First-principles data

Formula & System & Method & Remark & Result \\
\hline
gaseous SiOF(OH) & name: fluoro(hydroxo)oxosilicon & ωB97M-V without VV10//ωB97X-D3(BJ) & - & magnitude of the dipole moment 3.03 D \\
gaseous GeCl3(hmds) & hmds: bis(trimethylsilyl)amido & PBE0-D3(BJ) & - & magnitude of the dipole moment 3.14 D; energy of the highest occupied molecular orbital -7.59 eV; theoretical energy difference between the LUMO and the HOMO 6.07 eV; zero-point vibrational energy (ZPVE) 615.6 kJ mol⁻¹; standard molar entropy S°_m(298 K) 641 J/(mol K); ω of the strongest IR band (harmonic) 916 cm^-1 \\
gaseous SiH3Ph & name: phenylsilane & ωB97M-V without VV10//ωB97X-D3(BJ) & - & magnitude of the dipole moment 0.94 D \\
gaseous RhCp(PH3) & name: (cyclopentadienyl)(phosphine)rhodium & ωB97M-V without VV10//ωB97X-D3(BJ) & a ground state's spin is unsure & magnitude of the dipole moment 1.70 D \\
single gas-phase pair of neutral Zr and Mo atoms & lowest state identified, negative values mean the molybdenum end is negative & scalar-relativistic r²SCAN & - & dipole moment at a separation of 0.7 Å 0.27 D; dipole moment at a separation of 0.8 Å -0.10 D; dipole moment at a separation of 0.9 Å -0.16 D; dipole moment at a separation of 1 Å 0.15 D; dipole moment at a separation of 1.1 Å 0.22 D; dipole moment at a separation of 1.2 Å 0.07 D \\
an isolated pair of neutral Cl and As atoms & lowest electronic state found, positive if the As end is positive & scalar-relativistic r²SCAN & - & dipole moment at a separation of 1.1 Å -2.15 D; dipole moment at a separation of 1.2 Å -2.23 D; dipole moment at a separation of 1.3 Å -2.18 D; dipole moment at a separation of 1.4 Å -2.02 D; dipole moment at a separation of 1.5 Å -1.76 D; dipole moment at a separation of 1.6 Å -1.41 D \\
gaseous HfCp2Me2 & - & PBE0-D3(BJ) & - & magnitude of the dipole moment 1.89 D; energy of the highest occupied molecular orbital -6.86 eV; theoretical energy difference between the LUMO and the HOMO 6.06 eV; zero-point vibrational energy (ZPVE) 627.8 kJ mol⁻¹; standard molar entropy S°_m(298 K) 491 J/(mol K); ω of the strongest IR band (harmonic) 828 cm^-1 \\
single gas-phase pair of neutral Ni and Zn atoms & lowest state identified, negative values mean the zinc end is negative & scalar-relativistic r²SCAN & - & dipole moment at a separation of 2 Å 0.21 D; dipole moment at a separation of 2.2 Å 0.35 D \\
gaseous SiH(OH)3 & - & ωB97X-D3(BJ) & - & permanent electric dipole moment (μ) 1.63 D \\
gaseous InBr3(thf) & name: tribromo(tetrahydrofuran)indium & ωB97M-V without VV10//ωB97X-D3(BJ) & - & magnitude of the dipole moment 6.15 D \\
an isolated pair of neutral He and Mg atoms & lowest electronic state found, positive if the Mg end is positive & scalar-relativistic r²SCAN & - & dipole moment at a separation of 0.05 Å 0.00 D; dipole moment at a separation of 0.07 Å 0.07 D; dipole moment at a separation of 0.1 Å 0.15 D; dipole moment at a separation of 0.125 Å 0.10 D; dipole moment at a separation of 0.15 Å -0.01 D; dipole moment at a separation of 0.2 Å -0.21 D \\
single gas-phase pair of neutral Cs and Hf atoms & lowest state identified, negative values mean the hafnium end is negative & scalar-relativistic r²SCAN & - & dipole moment at a separation of 0.9 Å -5.15 D; dipole moment at a separation of 1 Å -4.04 D; dipole moment at a separation of 1.1 Å -2.77 D; dipole moment at a separation of 1.2 Å -1.84 D; dipole moment at a separation of 1.3 Å -0.93 D; dipole moment at a separation of 1.4 Å -0.69 D \\
gaseous GeBrI & name: bromoiodogermylene & ωB97M-V without VV10//ωB97X-D3(BJ) & - & magnitude of the dipole moment 1.84 D \\
gaseous AlCl3(OH2) & name: aquatrichloroaluminium & ωB97M-V without VV10//ωB97X-D3(BJ) & - & magnitude of the dipole moment 5.12 D \\
an isolated pair of neutral As and Kr atoms & lowest electronic state found, positive if the Kr end is positive & scalar-relativistic r²SCAN & - & dipole moment at a separation of 0.7 Å 2.36 D; dipole moment at a separation of 0.8 Å 2.62 D; dipole moment at a separation of 0.9 Å 2.85 D; dipole moment at a separation of 1 Å 3.07 D; dipole moment at a separation of 1.1 Å 3.27 D; dipole moment at a separation of 1.2 Å 3.46 D \\
gaseous W(CO)5(PH3) & - & PBE0-D3(BJ) & - & magnitude of the dipole moment 4.00 D; energy of the highest occupied molecular orbital -6.71 eV; theoretical energy difference between the LUMO and the HOMO 4.93 eV; zero-point vibrational energy (ZPVE) 182.4 kJ mol⁻¹; standard molar entropy S°_m(298 K) 499 J/(mol K); ω of the strongest IR band (harmonic) 2063 cm^-1 \\